Calculated properties

rev-vdW-DF2//r2SCAN+rVV10 gives the etch reaction LaCl3(s) + 2 N2H4(g) → LaCl3(N2H4)2(g) of LaCl3 (bulk) (space group P63/m) (remark: only r2SCAN+rVV10 has a lab check's verdict) a ΔE_rxn per atom removed (overall reaction) of 0.77 eV. r2SCAN+rVV10 predicts that the etch step (*Ge)2GeF2 + F(g) → (*Ge)GeF3 + *Ge• (F• breaking the Ge-Ge back bond; once the site has reacted with 1 HF) on (2×1) Ge(100) with H on every dimer atom, one each (1.28 nm^2 surface supercell) (remark: this method missed its lab check on barriers; a barrierless path may exist; its electronic state is in doubt; semilocal DFT tends to lower or remove radicals' barriers; the saddle covers only part of the step; the saddle may be that of another motion) has an E_TS − E_IS of 0.19 eV, an energy of the transition state relative to the isolated reactants of -2.70 eV and a reverse activation barrier relative to an intermediate of 0.56 eV. r2SCAN+rVV10 predicts that the band of the bend of CH bonded to two C and Ru (mixed with the C-C stretch of CH bonded to two C and Ru; umbrella of CH3 bonded to C; the highest in wavenumber of 5 such; 2 modes per cell) at the reacting site after the step O-H* + Ru(EtCp)2 → O-Ru(EtCp)* + EtCpH on OH-terminated α-Al2O3(0001) with 15.3 bridging OH nm⁻² (supercell cross-section 1.4 nm²) (remark: such values missed their lab check in r2SCAN+rVV10; the product may have lower forms) has a harmonic vibrational frequency of the band's lowest mode of 1381 cm⁻¹ and an upper end of the band's harmonic frequency range of 1390 cm⁻¹. ωB97M-V/SMD//B3LYP-D4 gives the reaction Si(OSiH3)2(OH)-OH + HF + H3PO4 (aq, Si-O cleavage, SiO2 cluster model) (microsolvated by 3 additional H2O, c(preassociated etchant) = 1 mol/L, associative path) (remark: this method missed its lab check; in ωB97M-V/SMD it lies below a neighboring minimum, so is no barrier from that side) a Gibbs free energy change from the isolated reactants to the second transition state (hydrogen transfer) at 25 °C of 30.6 kJ mol⁻¹. HSE06 on r2SCAN geometries predicts that a Zn atom (bonded to 4 O; 3.79 Å from the defect) at an O vacancy holding two H (charge +2; as one H on metal and a hydroxyl; the missing O was bonded to 2 In, 1 Ga and 1 Zn; nearest metals Zn at 2.0 Å, In at 2.2 Å, In at 2.3 Å, Ga at 2.5 Å and In at 3.4 Å) in amorphous In-Ga-Zn-O (In:Ga:Zn = 1:2:1) (remark: such values missed their lab check; a learned potential made the glass) has a nuclear quadrupole coupling constant C_Q of ⁶⁷Zn of 40.9 MHz. r²SCAN gives the vacancy-vacancy pair (V_Hf–V_O) in m-hafnium(IV) oxide (O site with 3 Hf ligands, mean bond length 2.08 Å, net spin moment 1 μB when the charge is +1 and 0 μB when it is 0) (remark: from an extrapolated curve; such values missed their lab check) a reorganization energy in charge state +1, from the optimized geometry of charge state 0 of 1.23 eV and a Huang–Rhys factor S for relaxation in charge state +1 from the geometry of charge state 0 of 52. LDA gives polar orthorhombic (Pca21) Hf0.5Zr0.5O2 with Lu on 6.25% of the cation sites and compensating vacancies on 1.56% of the O sites ((001) epitaxial film, biaxial strain of -2%, alloy modelled by one Hf15Zr15Lu2O63 SQS, spatially uniform switching via a tetragonal structure) (remark: the same calculation in r2SCAN+rVV10 missed its lab check; real films switch at far lower fields) a homogeneous-switching coercive field from the path's steepest slope, forward of 9.2 MV/cm and an intrinsic coercive field from the maximum slope of the switching path, backward of 8.1 MV/cm. r²SCAN predicts that a Ga atom (bonded to 4 O; 2.56 Å from the defect) at an O vacancy (charge +2; the missing O was bonded to 2 Ga and 1 Zn; nearest metals Zn at 2.1 Å, Ga at 2.4 Å, Ga at 2.6 Å, Ga at 2.9 Å and Ga at 3.2 Å) in amorphous Ga-Zn oxide (Ga:Zn = 5:1) (remark: not checked against measurements; a learned potential made the glass; without the cell's charged background, about 0.2 eV higher per unit of positive charge; with the core hole its sign may differ) has a Ga 1s BE shift (initial state only) vs. mean Ga BE of the defect-free film of 0.51 eV and a Ga 1s binding energy shift without final-state effects, relative to the same atom in the absence of the defect of 0.70 eV. binary-encounter-Bethe (BEB) theory on G0W0 levels//ωB97X-D3(BJ) gives gaseous SiH3Ph (name: phenylsilane) (remark: not checked against measurements) a total ionization cross section at an incident electron energy of 10 eV of 0.208 Å², a total ionization cross section at an incident electron energy of 12 eV of 0.948 Å², a total ionization cross section at an incident electron energy of 15 eV of 3.13 Å², a total ionization cross section at an incident electron energy of 20 eV of 7.31 Å², a total ionization cross section at an incident electron energy of 30 eV of 13.3 Å² and a total ionization cross section at an incident electron energy of 50 eV of 17.7 Å². PBE0-D3(BJ)//ωB97X-D3(BJ) predicts that the gas-phase dissociative ionization e⁻ + YH(OiPr)2 → YH(OiPr)⁺ + OiPr + 2 e⁻ (remark: not checked against measurements) has a thermochemical threshold E_th(0 K) of 10.41 eV. r2SCAN+rVV10 gives monolayer α-In2Se3-type Ga2S2Se whose planes run S, Ga, S, Ga, Se from the bottom (polar starting point (bottom metal in tetrahedra, top metal in octahedra), relaxed) a cell parameter a of 3.661 angstrom. HSE06 gives P substituting for Se in an isolated 2H-WSe2 monolayer biaxially stretched by 2% (remark: the carrier is lower when delocalised; such values missed their lab check) a (+/0) defect level above the top of the valence band of -0.34 eV, a donor ionization energy (+/0) of 2.13 eV and a (+1/0) transition level referenced to vacuum of -5.90 eV. HSE06 on r2SCAN geometries gives a Ga atom (bonded to 4 O at 1.84 to 1.91 Å) in amorphous In-Ga-Zn oxide (In:Ga:Zn = 2:3:1) (defect-free, quenched sample 8) (remark: such values missed their lab check; a learned potential made the glass) a gallium-71 quadrupolar coupling C_Q of 12.0 MHz. one-shot HSE06 on r2SCAN+rVV10 orbitals and geometries predicts that a substrate-free ZrO2 film 6 cation layers thick, cut parallel to the (001) plane of the monoclinic P21/c crystal (bare 2×1 supercell of 54 Å² with 1 Zn substituting for Zr and 1 O vacancy, dopants in cation layer 2 from the surface) (remark: not checked against measurements) has a solution energy, taking up wurtzite ZnO and giving off monoclinic ZrO2 of 0.956 eV per Zn. rev-vdW-DF2 gives the reaction NiCp(NO)* → Ni(NO)* + (Cp)* on Ni-terminated δ-Ni2Si(100) (axes b < a < c) precovered with 13.4 Si per nm² (cell cross-section 1.05 nm^2) (remark: this method missed its lab check on clean surfaces' barriers; the barrier may be too high, as the path starts above the reactants' lowest state; the surface itself rearranges; the clean surface was searched harder than the layer; DFT didn't follow the whole path; it binds differently on the clean surface) a transition-state destabilisation relative to the clean surface, both energies referenced to the gas (positive = less stable) of 0.62 eV. HSE06 ΔSCF on r2SCAN+rVV10 geometries gives an F atom (bonded to 3 In of the surface) of reacted MoF6 (split into F5MoO (with O from the slab, on In) and F (on In)) on bare bixbyite In2O3(111) (coverage 0.56 per nm²) (remark: not checked against measurements; other products may be lower) a ΔBE(F 1s) vs. F bonded to Mo in MoF6(g) of -3.68 eV. harmonic transition-state theory on r2SCAN+rVV10//rev-vdW-DF2 predicts that Al(CH3)2Cl2* → Al(CH3)Cl2* + CH3* on Al/Ru-terminated RuAl(110) (remark: the same calculation in rev-vdW-DF2 missed its lab check on barriers; a bond is so stretched that an adsorbate may be little more than its pieces; the slab's lower magnetic state isn't used; further bonds break past the saddle) has a log10 k_f(200 °C) in s⁻¹ of 12.0, a log10 k_f(300 °C) in s⁻¹ of 12.1 and a log10 k_f(400 °C) in s⁻¹ of 12.1. LAK on r2SCAN geometries predicts that a Ga atom (bonded to 6 O; to 5 O without the defect; 2.67 Å from the defect) at interstitial H (charge -1; as a hydroxyl; nearest metals Ga at 2.3 Å, Ga at 2.7 Å, Ga at 2.7 Å, Ga at 2.7 Å and In at 2.8 Å) in amorphous In-Ga oxide (In:Ga = 1:5) (remark: such values missed their lab check; a learned potential made the glass; metals trap two of the electrons, and in HSE06 such forms are almost never as stable as charge +1; includes a lasting rearrangement of the glass) has a gallium-71 quadrupolar coupling C_Q of 24.9 MHz. r2SCAN+rVV10 gives 1L-PbSe in the SnS-type phase (geometry optimization started from a polar phase) (remark: not checked against measurements; it has no polar well) an armchair lattice constant of 4.364 angstrom, a lattice parameter (zigzag) of 4.364 angstrom, a geometric thickness (between the outermost planes of atomic centers) of 2.82 angstrom and a cation off-centering along the armchair direction of -0.001 angstrom. optB88-vdW//rev-vdW-DF2 predicts that the bond scission of adsorbed CH2C(OH)CHCO that gives CH2C(O)CHCO* and H* on rhodium (100) (remark: not checked against measurements) has a reaction energy relative to isolated adsorbed species, without coadsorbate interactions of -0.58 eV. r2SCAN+rVV10 gives ZrO2:Na (6.25 cat%) in the monoclinic P21/c phase with compensating V_O on 4.69% of sites (zero pressure, one Zr30Na2O61 SQS) (remark: not checked against measurements) a bulk modulus (Voigt–Reuss–Hill average) of 184 GPa and a modulus of rigidity (Hill average) of 82 GPa. HSE06-D3(BJ)//r2SCAN+rVV10 predicts that the reaction N-Ti(NMe2)3* + NH3 + NH3 → N-Ti(NH2)(NMe2)2* + HNMe2 + NH3 (co-reactant's ligand exchange; following N-H* + Ti(NMe2)4 → N-Ti(NMe2)3* + HNMe2; the grafted Ti is bonded to one NH of the surface) on β-Si3N4(0001) with 6.0 NH2 and 6.0 NH per nm² (1.50 nm² cell) (remark: r2SCAN+rVV10 missed its lab check on barriers) has an E_act (adsorbed reactants → TS) of 1.01 eV, a ΔE‡ relative to separated reactants of 0.39 eV, an E(TS) − E(adsorbed products) of 0.60 eV and an overall activation energy (maximum energy increase from any state to any later state, including desorption) of 1.01 eV. PBE0-D3(BJ)/SMD//B3LYP-D4 predicts that the aqueous cleavage of the Si-F bond of Si(OH)3-F by water (4 further explicit waters, in pure water, associative path) (remark: this method missed its lab check; the change with temperature is unreliable) has a log10 of the pseudo-first-order Eyring rate constant per bond in s⁻¹ at 80 °C in pure water of 0.8 and a log10 of the pseudo-first-order Eyring rate constant per bond in s⁻¹ at 160 °C in pure water of 1.1. LDA gives wurtzite Zn0.67Mg0.33O:Si with 4.17% cation-site substitution and 4.17% of cation sites vacant for charge compensation (zero pressure, one Zn28Mg16Si2O48 SQS) (remark: not checked against measurements) an ε_11^S (static, ⊥ c) of 7.76 and a static relative permittivity ε_r along c at constant strain of 8.81. DD-r2SCAN predicts that the Al-O pair (Al_Si–O_N) in sinoite (disilicon dinitride oxide) (global-minimum configuration found for each charge state) (remark: not checked against measurements) has a lowest principal value of the force dipole tensor at defect charge q = 0 (positive when it dilates the crystal) of 0.2 eV, a second-largest principal component of the elastic dipole tensor for charge state 0 (positive if the defect expands the lattice) of 2.8 eV and a largest eigenvalue of the defect force-dipole tensor at charge 0 (positive when the defect expands the lattice) of 5.8 eV. HSE06 on r2SCAN geometries gives an O atom (bonded to 1 In, 2 Ga and 1 Zn; 2.93 Å from the defect) at interstitial H (charge +1; as a hydroxyl; nearest metals Ga at 2.5 Å, Ga at 2.6 Å, Ga at 2.6 Å, Ga at 3.1 Å and Ga at 3.2 Å) in amorphous In-Ga-Zn-O (In:Ga:Zn = 1:4:1) (remark: such values missed their lab check; a learned potential made the glass) a ¹⁷O quadrupole coupling C_Q (eQV_zz/h) of 4.05 MHz. G0W0 from r2SCAN + r2SCAN relaxation energies gives interstitial Mn in BN (space group F-43m) (remark: a lower state may be missing; less sure for a partly filled d or f shell; a charge may not be stable; the host's gap may be too narrow; not converged with the cell's size; not checked against measurements) a (+/0) defect level above the top of the valence band of 5.22 eV and an acceptor ionization energy (0/-) of 5.40 eV. r2SCAN+rVV10//rev-vdW-DF2 gives the reaction Ti(CH3)2Cp2* → Ti(CH3)Cp2* + CH3* on Si/Ti-terminated C54-TiSi2(131) (axes a < b < c) (remark: this method puts whole depositions too far uphill; an adsorbate's ring lies on the surface, and has nearly left its metal) a reaction energy relative to isolated adsorbed species, without coadsorbate interactions of -1.17 eV. r²SCAN gives an O atom (bonded to 3 Ga; 2.48 Å from the defect) at an O vacancy holding one H (charge +1; as H on metal; the missing O was bonded to 3 Ga; nearest metals Ga at 1.9 Å, Ga at 2.1 Å, Ga at 2.1 Å, Ga at 3.0 Å and Ga at 3.2 Å) in amorphous form of Ga2O3 (remark: not checked against measurements; a learned potential made the glass; without the cell's charged background, about 0.2 eV higher per unit of positive charge; with the core hole its sign may differ) an O 1s BE shift (initial state only) vs. mean O BE of the defect-free film of 0.45 eV and an O 1s binding energy shift without final-state effects, relative to the same atom in the absence of the defect of 0.42 eV. r²SCAN predicts that an isolated 2.99 nm thick (0001) slab of elemental ruthenium (space group P6_3/mmc) (slab of 14 atomic layers, ordered F adlayer (7.9 atoms/nm²) on the top surface) (remark: this method missed its lab check on elements' work functions) has an average work function of the top and bottom surfaces of 5.72 eV. PBEsol on r2SCAN geometries gives a single interstitial Ti atom in a-SiO2 (charge state q = +1, electron chemical potential at midgap, average over the cells' most stable sites) (remark: not checked against measurements; a learned potential made the glass) a formation energy in the Ti-rich limit (bulk Ti reference) of 1.06 eV and a solution energy (atomic Ti reference) of -4.77 eV. rev-vdW-DF2 predicts that an antiparallel bilayer of GaSe-type AlSe on HfSe2 in AbC CbbC stacking (stacking written from the bottom layer up, anion sites capitalized, lattice mismatch fully accommodated by strain) (remark: not checked against measurements; sensitive to the choice of valence shells) has an energy relative to AbC AccA stacking of 73.06 meV per unit cell and a vdW gap d_vdW (atomic plane to atomic plane) of 3.730 angstrom.